DFT results

The reaction TiCl4 → TiCl3* + Cl* at a full inhibitor layer of aniline (bound by aniline → C6H6N* + ½ H2; 1.9 per nm²) on Ru(0001) (clean surface) (1.57 nm² supercell) was studied in r²SCAN+rVV10, where its QTAIM charge of the reacting Ru atom at the transition state equals 0.08 e, its QTAIM charge of the reacting Ti atom at the transition state equals 1.70 e and its QTAIM charge of the reacting Cl atom at the transition state equals -0.60 e.